Calculated properties

cubic scandium sesquioxide, sodium diffusing interstitially, path: the lowest for long-range travel, charge +1
functional: HSE06 hybrid DFT
remark: not checked against measurements
lowest principal value of the saddle's elastic dipole less the ground state's orientation average (positive if it expands the crystal): -2.2 eV
middle principal value of the saddle's elastic dipole less the ground state's orientation average (positive if it expands the crystal): 7.6 eV
highest principal value of the saddle's elastic dipole less the ground state's orientation average (positive if it expands the crystal): 12.4 eV

α-cristobalite SiO2(101) with 4.9 single silanols per nm², C atom (in C3H10HfNO2; bonded to 2 H, N and C) of the adsorbed product of the step O-Hf(NEtMe)2(OH)* + H2O → O-Hf(NEtMe)(OH)2* + HNEtMe (earlier: Hf(NEtMe)4 binds at O-H and loses NEtMe as HNEtMe, then H2O replaces the grafted group's NEtMe with OH, releasing HNEtMe), coverage 0.61 per nm²
functional: HSE06 ΔSCF on r²SCAN+rVV10 geometries
remark: not checked against measurements; the product may have lower forms
core-level C 1s binding-energy shift (relative to C bonded to 2 H, N and C in gaseous Hf(NEtMe)4): 0.38 eV

hexagonal close-packed titanium
functional: RPBE + Boltzmann transport
remark: the lattice has imaginary phonons at 295 K in one or more functionals; the mean free path is too short for Boltzmann transport to be reliable
phonon-limited resistivity at 373 K (along a): 58.4 μΩ cm
phonon-limited resistivity at 373 K (along c): 58.6 μΩ cm
phonon-limited resistivity at 373 K (averaged over directions): 58.5 μΩ cm

Ag impurity at the coincidence interface of (111)-oriented Cu and (0001)-oriented Ti, solute coverage 1 atom per 0.66 nm², 4:3 coincidence cell, 30° rotation, Ti strained -0.6% and -0.6%
functional: DFT (PBEsol)
remark: the same calculation in r2SCAN missed its lab check; an idealized interface, with no sites tried inside the Ti; the conductor would break within itself first
Rice-Wang change in the work of separation per solute atom (negative if embrittling) (solute on the Ti fracture surface): -0.59 eV

reaction Mo((CH3)3CN)* → MoN* + CH3C(CH3)CH3* on Mo/N-terminated β-Mo2N(001)
functional: harmonic transition-state theory on optB88-vdW//rev-vdW-DF2
remark: the same calculation in rev-vdW-DF2 missed its lab check on barriers; the program warned about an electronic state; the barrier may be too low, as DFT didn't follow the whole path
log10 of the forward rate constant in s⁻¹ (200 °C): -2.7
log10 of the forward rate constant in s⁻¹ (300 °C): 0.1
log10 of the forward rate constant in s⁻¹ (400 °C): 2.1

solid Fe2(C4H14NSi2)4 (C4H14NSi2 has SMILES C[SiH](C)[N-][SiH](C)C), crystalline molecular solid, P-1 symmetry, primitive-cell Z = 1
functional: rev-vdW-DF2
remark: the crystal's bond lengths may be wrong, to judge by measurements
mean Fe-N bond length: 1.946 Å
mean bridged Fe-Fe distance: 2.476 Å
shortest intermolecular Si-Si contact: 4.12 Å
shortest intermolecular H-H contact: 2.26 Å
shortest intermolecular Si-H contact: 3.28 Å

product adduct in the gas-phase ligand-exchange reaction of AlF3 with AlI3 to give AlF2I and AlFI2, multiplicity = 1
functional: r²SCAN-D4//ωB97X-D3(BJ)
remark: not checked against measurements
enthalpy at 298 K relative to the separated reactants: -184.5 kJ/mol

amorphous In-Zn-O with In:Zn = 1:5, Zn atom (bonded to 5 O; 2.34 Å from the defect) at interstitial H (charge -1; as a hydroxyl; nearest metals Zn at 2.3 Å, Zn at 2.3 Å, In at 2.5 Å, Zn at 2.6 Å and Zn at 2.6 Å)
functional: r2SCAN meta-GGA
remark: not checked against measurements; a learned potential made the glass; it may ionize in a larger cell; metals trap two of the electrons, and in HSE06 such forms are almost never as stable as charge +1; includes a lasting rearrangement of the glass; without the cell's charged background, about 0.2 eV higher per unit of positive charge; with the core hole its sign may differ
initial-state Zn 1s binding-energy shift (relative to its element's mean in the defect-free film): -0.45 eV
initial-state Zn 1s binding-energy shift (relative to the same atom without the defect): 0.14 eV

Ge (germanium) (Fd-3m), [100] tensile test at a constant confining pressure of 8 GPa, other stresses relaxed, stress and strain measured from the hydrostatically compressed state
functional: r2SCAN meta-GGA
strain enthalpy (at 1% tensile strain): 0.8 meV/atom
strain enthalpy (at 2.5% tensile strain): 4.8 meV/atom
strain enthalpy (at 5% tensile strain): 19.3 meV/atom
strain enthalpy (at 7.5% tensile strain): 43.5 meV/atom
strain enthalpy (at 10% tensile strain): 77.1 meV/atom
strain enthalpy (at 12.5% tensile strain): 119.4 meV/atom

Al(dmap)I adsorbed on Al-terminated θ-CuAl2(001), dmap: 1-dimethylamino-2-propoxide
functional: r²SCAN+rVV10//rev-vdW-DF2
remark: the same calculation in rev-vdW-DF2 missed its lab check
formation energy (against Al(s), CH4(g), H2O(g), NH3(g), HI(g) and H2(g)): 0.73 eV

a parallel bilayer of H-MoTe2 sliding from AbA BcB to AbA CaC stacking, at +4% biaxial strain, sites lettered from the bottom, anions in capitals
functional: rev-vdW-DF2
remark: not checked against measurements
lattice constant (fixed at the lone layer's with this strain): 3.664 Å
change in the electrostatic potential step (vacuum above minus below): 153.8 mV
switchable 2D polarization (half the magnitude of the change in the vertical dipole per area): 0.681 pC/m
2D elastic constant C11 of one layer: 65.5 N/m
2D elastic constant C12 of one layer: 16.2 N/m

an isolated pair of neutral In and Ta atoms, lowest electronic state found, spin-unrestricted
functional: scalar-relativistic r²SCAN
expectation value of S² (1.5 Å apart): 6.06
expectation value of S² (1.6 Å apart): 6.06
expectation value of S² (1.8 Å apart): 2.09
expectation value of S² (2 Å apart): 12.01
expectation value of S² (2.2 Å apart): 12.01
expectation value of S² (2.4 Å apart): 12.01